Calculated properties

* SiH(CH3)3* → Si(CH3)3* + H* on Ir(111) precovered with 11.6 F/nm², lateral cell area: 1.03 nm²: r²SCAN+rVV10//rev-vdW-DF2 (remark: the same calculation in rev-vdW-DF2 missed its lab check on clean surfaces' barriers; the clean surface's value is doubtful; it binds differently on the clean surface; the top lies below the separated reactants or products) TS energy shift, covered minus clean surface, gas-referenced -2.37 eV
* reaction HCOOH* → HCO* + OH* on Mo(110) precovered with 1.7 PhEt per nm², 1.75 nm² cell, PhEt: ethylbenzene: RPBE//rev-vdW-DF2 (remark: the search may have missed a lower arrangement of the layer; the clean surface's cell may differ in width) TS energy shift, covered minus clean surface, gas-referenced 0.36 eV